[r2SCAN] NaCaLuH₆ (P6̄, hexagonal), +1.6% biaxial strain in the (11-20) plane: E(ε) − E(0) = 1.735 meV per atom, mean in-plane stress (negative in compression) = 1.870 GPa